{"compound": "bixbyite indium sesquioxide", "system": "indium–oxygen divacancy (V_{In}–V_{O}), In site type: 6 × O at mean 2.19 Å, spin polarization 1 μB at q = 0 and 0 μB at q = -1", "method": "DD-r2SCAN", "remark": "one charge is never the lowest (negative U); the host also self-traps holes; from an extrapolated curve; such barriers missed their lab check, and real ones can be far lower", "classical capture barrier from the configuration-coordinate curves (hole capture at charge -1) [eV]": 0.20}